Calculated properties

Al6B2N2AsP5 [P1] was studied in r²SCAN, where its average distance from As to its 3 nearest neighbors equals 2.290 Å.
ordered LaCuGe0.5Sn0.5 [P-6m2] was studied in r²SCAN, where its a-axis lattice constant equals 4.437 Å, its c lattice constant equals 8.321 Å, its ρ_calc equals 6.979 g/cc, its average nearest-neighbor distance ⟨dNN⟩ equals 2.790 Å and its min. internuclear distance equals 2.562 Å.